Simulation summary

Crystal  Space group  System  Method  E$_{form}$ [eV]
FeB-type TiSi  Pnma  neutral O interstitial, 32-atom cell, Si-rich  PBEsol  -1.36